* cubic InP (F-43m), (001) plane strained biaxially by +2.4%: Vashishta (force field) energy relative to the unstrained cell 8.200 meV/atom, mean in-plane stress, positive in tension 2.060 GPa
* Ni2Ag3Cu2Ga (Pmmm), (001) plane strained biaxially by -2%: PBE density of states at the Fermi level 0.302 states/eV per atom, energy relative to the unstrained cell 3.851 meV/atom